ordered SrMo0.5W0.5O3 (P-1, #2) | GGA-PBEsol (remark: doubtful: the cell and its end members may not have kept one structure) | energy of mixing from SrMoO3 and SrWO3 in the C2/m structure: -14.19 meV/atom